Calculated properties

Q: What does HSE06 on r2SCAN geometries give for an O atom (bonded to 3 In at 2.11 to 2.21 Å) in In-Ga-Zn oxide (amorphous, 2:1:1 metal atomic ratio) (defect-free, melt-quenched sample 7) (remark: such values missed their lab check; a learned potential made the glass)?
A: The ¹⁷O quadrupole coupling constant (C_Q) is 6.23 MHz.

Q: What does HSE06 on r2SCAN geometries give for an O atom (bonded to 1 In and 2 Ga at 1.84 to 2.10 Å) (the lower in coupling of 2 such) in a-In-Ga-O (cation ratio In:Ga = 1:5) (defect-free, melt-quenched sample 2) (remark: such values missed their lab check; a learned potential made the glass)?
A: The ¹⁷O quadrupole coupling constant (C_Q) is 3.23 MHz.

Q: What does DFT (r2SCAN) give for an O atom (bonded to 3 In and 1 Zn; 3.48 Å from the defect) at an O vacancy holding one H (charge -1; as H on metal; the missing O was bonded to 2 In and 1 Zn; nearest metals In at 1.9 Å, Zn at 2.2 Å, In at 2.2 Å, Ga at 3.3 Å and Ga at 3.6 Å) in amorphous form of InGaZnO4 (remark: such values missed their lab check; a learned potential made the glass; it may ionize in a larger cell; metals trap two of the electrons, and in HSE06 such forms are almost never as stable as charge +1; includes a lasting rearrangement of the glass)?
A: The ¹⁷O quadrupole coupling constant (C_Q) is -2.47 MHz and the EFG tensor asymmetry is 0.85.

Task: estimate the DFT (r2SCAN) result for an O atom (bonded to 1 Ga and 2 Zn; 3.52 Å from the defect) at an O vacancy holding one H (charge -1; as H on metal; the missing O was bonded to 2 Ga and 2 Zn; nearest metals Ga at 1.1 Å, Ga at 1.7 Å, Zn at 2.5 Å, Ga at 3.2 Å and Zn at 3.4 Å) in a-Ga-Zn-O (cation ratio Ga:Zn = 2:1) (remark: such values missed their lab check; a learned potential made the glass; metals trap two of the electrons, and in HSE06 such forms are almost never as stable as charge +1; includes a lasting rearrangement of the glass; the sign means little, as η is near 1).
Answer: ¹⁷O quadrupole coupling constant (C_Q) -2.90 MHz and EFG tensor asymmetry 0.99

Task: estimate the DFT (r2SCAN) result for an O atom (bonded to 2 In and 2 Zn at 2.07 to 2.10 Å) in In-Ga-Zn oxide (amorphous, 2:1:2 metal atomic ratio) (defect-free, melt-quenched sample 2) (remark: such values missed their lab check; a learned potential made the glass).
Answer: ¹⁷O quadrupole coupling constant (C_Q) -1.90 MHz and EFG tensor asymmetry 0.49

Task: estimate the LAK on r2SCAN geometries result for an O atom (bonded to 3 In and 1 Ga; 2.97 Å from the defect) at an O vacancy (charge 0; the missing O was bonded to 4 In; nearest metals In at 1.7 Å, In at 2.3 Å, In at 2.6 Å, In at 2.7 Å and Ga at 3.4 Å) in In-Ga-Zn oxide (amorphous, 10:1:1 metal atomic ratio) (remark: such values missed their lab check; a learned potential made the glass; it may ionize in a larger cell).
Answer: ¹⁷O quadrupole coupling constant (C_Q) 1.09 MHz

Task: estimate the LAK on r2SCAN geometries result for an O atom (bonded to 1 In and 2 Ga; 3.06 Å from the defect) at an O vacancy holding one H (charge +1; as H on metal; the missing O was bonded to 3 Ga; nearest metals Ga at 1.8 Å, Ga at 2.0 Å, Ga at 2.2 Å, Ga at 3.1 Å and Zn at 3.1 Å) in In-Ga-Zn oxide (amorphous, 1:4:1 metal atomic ratio) (remark: such values missed their lab check; a learned potential made the glass).
Answer: ¹⁷O quadrupole coupling constant (C_Q) 5.17 MHz

Task: estimate the LAK on r2SCAN geometries result for an O atom (bonded to 1 In, 2 Ga and 1 Zn; 3.31 Å from the defect) at interstitial H (charge -1; as H on metal; nearest metals Ga at 1.7 Å, Zn at 1.7 Å, In at 3.0 Å, Ga at 3.0 Å and In at 3.2 Å) in amorphous In-Ga-Zn oxide (In:Ga:Zn = 2:2:1) (remark: such values missed their lab check; a learned potential made the glass; usually not the lowest form at this charge; includes a lasting rearrangement of the glass).
Answer: ¹⁷O quadrupole coupling constant (C_Q) 2.88 MHz

Task: estimate the LAK on r2SCAN geometries result for an O atom (neighbours Ga at 1.85 Å (which has 4 O), Ga at 1.85 Å (4 O), Zn at 1.89 Å (3 O); 2.84 Å from the defect) at an O vacancy (charge 0; the missing O was bonded to 2 Ga and 1 Zn; nearest metals Ga at 1.5 Å, Ga at 1.8 Å, Zn at 2.7 Å, Ga at 3.4 Å and Zn at 3.5 Å) in amorphous In-Ga-Zn oxide (In:Ga:Zn = 1:3:2) (remark: such values missed their lab check; a learned potential made the glass).
Answer: ¹⁷O quadrupole coupling constant (C_Q) 5.15 MHz and EFG tensor asymmetry 0.24

Task: estimate the LAK on r2SCAN geometries result for an O atom (bonded to 1 In and 2 Ga at 1.92 to 2.17 Å) in amorphous In-Ga-Zn oxide (In:Ga:Zn = 4:2:3) (defect-free, quenched sample 5) (remark: such values missed their lab check; a learned potential made the glass).
Answer: ¹⁷O quadrupole coupling constant (C_Q) 3.73 MHz

Task: estimate the LAK on r2SCAN geometries result for an O atom (bonded to 2 In and 1 Ga; 3.71 Å from the defect) at an O vacancy holding two H (charge +2; as one H on metal and a hydroxyl; the missing O was bonded to 3 In and 1 Zn; nearest metals Zn at 1.9 Å, In at 2.1 Å, In at 2.2 Å, In at 2.4 Å and In at 3.6 Å) in In-Ga-Zn oxide (amorphous, 4:1:1 metal atomic ratio) (remark: such values missed their lab check; a learned potential made the glass).
Answer: ¹⁷O quadrupole coupling constant (C_Q) 4.52 MHz

Q: What does HSE06 on r2SCAN geometries give for an O atom (of a hydroxyl; neighbours Ga at 2.06 Å (which has 5 O), Zn at 2.07 Å (4 O), In at 2.36 Å (5 O); H at 0.976 Å; 0.98 Å from the defect) at an O vacancy holding two H (charge +2; as one H on metal and a hydroxyl; the missing O was bonded to 1 In, 1 Ga and 1 Zn; nearest metals Ga at 2.1 Å, Zn at 2.5 Å, In at 2.7 Å, Zn at 3.3 Å and Ga at 3.5 Å) in In-Ga-Zn oxide (amorphous, 1:3:6 metal atomic ratio) (remark: such values missed their lab check; a learned potential made the glass)?
A: The ¹⁷O quadrupole coupling constant (C_Q) is -5.59 MHz and the EFG tensor asymmetry is 0.55.